First-principles data

* W₂TiGeSi₅ [I4mm, No. 107]: DFT-PBEsol lattice constant a 3.206 Å, lattice constant c 24.11 Å, density 8.423 g/cm³, mean distance to the nearest neighbour 2.620 Å, shortest distance from Si to its first shell of neighbours 2.606 Å, longest distance from Si to its first shell of neighbours 2.806 Å
* SiGe₂N₄ [P2₁/m, No. 11], under biaxial strain of +2% in the (010) plane: DFT-PBEsol lattice constant a 8.036 Å, lattice constant b 2.998 Å, lattice constant c 8.069 Å, density 4.506 g/cm³, mean distance to the nearest neighbour 1.793 Å, shortest distance from Ge to its first shell of neighbours 1.836 Å
* ScZnAlO4 [R3m]: DFT-PBEsol lattice constant a 3.218 Å, lattice constant c 25.27 Å, density 4.425 g/cm³, mean distance to the nearest neighbour 1.926 Å, shortest distance from Zn to its first shell of neighbours 1.949 Å, longest distance from Zn to its first shell of neighbours 1.978 Å
* ZrSSe [P6₃mc, No. 186], 1 GPa: r2SCAN+D3(BJ) lattice constant a 3.614 Å, lattice constant c 12.39 Å, density 4.794 g/cm³, mean distance to the nearest neighbour 2.614 Å, mean distance from the Zr site to its 6 nearest neighbours 2.638 Å
* ZnZrH₆ [R3̄m, No. 166], 20 GPa: DFT-PBEsol lattice constant a 3.205 Å, lattice constant c 15.60 Å, density 5.840 g/cm³, mean distance to the nearest neighbour 1.817 Å
* Ba₂SrTi₃O₉ [P3̄m1, No. 164]: DFT-PBE lattice constant a 5.664 Å, lattice constant c 6.929 Å, density 5.606 g/cm³, mean distance to the nearest neighbour 2.164 Å, shortest distance from O to its first shell of neighbours 1.994 Å, longest distance from O to its first shell of neighbours 2.007 Å
* K2TiWO6 [Amm2]: DFT-PBEsol lattice constant a 7.856 Å, lattice constant b 5.585 Å, lattice constant c 5.608 Å, density 5.478 g/cm³, mean distance to the nearest neighbour 1.989 Å
* Li₂TiWO₆ [R3, No. 146], under uniaxial strain of -1.2% in the [0001] direction: DFT-PBE lattice constant a 5.125 Å, lattice constant c 13.55 Å, density 5.521 g/cm³, mean distance to the nearest neighbour 1.892 Å, shortest distance from O to its first shell of neighbours 1.844 Å, longest distance from O to its first shell of neighbours 2.275 Å
* LiHo₁₂Mn₆ [Im3̄, No. 204]: DFT-PBE lattice constant a 9.699 Å
* Co₃Pd [C2/m, No. 12], under biaxial strain of +1.5% in the (001) plane: DFT-PBEsol lattice constant a 8.925 Å, lattice constant b 5.177 Å, lattice constant c 4.338 Å, density 9.964 g/cm³, mean distance to the nearest neighbour 2.448 Å, shortest distance from Co to its first shell of neighbours 2.407 Å
* In₂GaAlP₄ [P1, No. 1], ordering with Cm symmetry, 46% of pairs unlike: DFT-PBEsol lattice constant a 3.993 Å, lattice constant b 6.915 Å, lattice constant c 7.704 Å, density 4.109 g/cm³, mean distance to the nearest neighbour 2.408 Å
* Cd₂SnZnO₄ [Pmm2, No. 25], under uniaxial strain of -1% in the [001] direction: PBE+D3(BJ) lattice constant a 3.573 Å, lattice constant b 7.458 Å, lattice constant c 4.664 Å, density 6.318 g/cm³, mean distance to the nearest neighbour 2.068 Å, shortest distance from Cd to its first shell of neighbours 2.157 Å
* MgCdZnO₃ [Cm, No. 8], under uniaxial strain of +2% in the [001] direction: DFT-PBEsol lattice constant a 11.06 Å, lattice constant b 3.295 Å, lattice constant c 4.816 Å, density 5.252 g/cm³, mean distance to the nearest neighbour 2.007 Å, shortest distance from O to its first shell of neighbours 1.964 Å
* Mg2In3As3 [P4mm]: DFT-PBEsol lattice constant a 4.367 Å, lattice constant c 9.015 Å, density 5.966 g/cm³, mean distance to the nearest neighbour 2.935 Å
* Ge₃Si₃N₈ [R3, No. 146], under biaxial strain of +0.5% in the (0001) plane: DFT-PBE lattice constant a 9.493 Å, lattice constant c 5.787 Å, density 4.569 g/cm³, mean distance to the nearest neighbour 1.780 Å, shortest distance from N to its first shell of neighbours 1.745 Å, longest distance from N to its first shell of neighbours 1.879 Å
* SiZr₂GeO₈ [Pmm2, No. 25], 0.5 GPa: PBE+D3(BJ) lattice constant a 3.204 Å, lattice constant b 3.577 Å, lattice constant c 11.05 Å, density 5.391 g/cm³, mean distance to the nearest neighbour 1.913 Å, shortest distance from Zr to its first shell of neighbours 1.956 Å
* NbMo2ReS8 [Imm2], +1.5% biaxial strain in the (010) plane: PBE+D3(BJ) lattice constant a 3.208 Å, lattice constant b 24.06 Å, lattice constant c 5.558 Å, density 5.631 g/cm³, mean distance to the nearest neighbour 2.409 Å, shortest distance from S to its first shell of neighbours 2.394 Å
* Ge₄N₄OS [Cm, No. 8], under uniaxial strain of +2% in the [010] direction: DFT (LDA) lattice constant a 5.671 Å, lattice constant b 10.04 Å, lattice constant c 5.061 Å, density 4.549 g/cm³, mean distance to the nearest neighbour 1.841 Å, shortest distance from O to its first shell of neighbours 1.765 Å
* InGaPAs [R3m, No. 160]: DFT-PBE lattice constant a 4.129 Å, lattice constant c 20.41 Å, density 4.803 g/cm³, mean distance to the nearest neighbour 2.505 Å
* MgCdS₂ [P3m1, No. 156], 8 GPa: DFT (LDA) lattice constant a 3.901 Å, lattice constant c 6.275 Å, density 4.033 g/cm³, mean distance to the nearest neighbour 2.360 Å, shortest distance from Cd to its first shell of neighbours 2.411 Å, longest distance from Cd to its first shell of neighbours 2.419 Å
* PtPdSi₂ [Pmn2₁, No. 31], 6 GPa: DFT-r2SCAN lattice constant a 3.499 Å, lattice constant b 5.541 Å, lattice constant c 5.978 Å, density 10.25 g/cm³, mean distance to the nearest neighbour 2.416 Å, shortest distance from Pd to its first shell of neighbours 2.407 Å
* Ag₃Cu₂NiSn₂ [Pmm2, No. 25]: DFT-PBEsol lattice constant a 4.470 Å, lattice constant b 5.645 Å, lattice constant c 5.018 Å, density 9.795 g/cm³, mean distance to the nearest neighbour 2.703 Å, shortest distance from Ni to its first shell of neighbours 2.648 Å
* Hf3Nb5N8 [Fmm2], +1.5% biaxial strain in the (001) plane: DFT-PBEsol lattice constant a 6.102 Å, lattice constant b 11.14 Å, lattice constant c 10.32 Å, density 10.52 g/cm³, mean distance to the nearest neighbour 2.205 Å, shortest distance from N to its first shell of neighbours 2.190 Å
* SnSi₁₁ [C222, No. 21], under biaxial strain of -0.75% in the (001) plane: DFT-r2SCAN lattice constant a 2.696 Å, lattice constant b 6.806 Å, lattice constant c 21.09 Å, density 3.671 g/cm³, mean distance to the nearest neighbour 2.486 Å, shortest distance from Sn to its first shell of neighbours 2.696 Å